{"formula": "bcc W Σ3 (111)[11̄0] symmetric tilt grain boundary containing Ni solute", "case": "most favorable interstitial site, 1 solute per 0.70 nm² of boundary", "xc": "DFT (r2SCAN)", "remark": "this method missed its lab check", "segregation energy from a substitutional site in bulk W (negative if bound) [eV]": -2.06}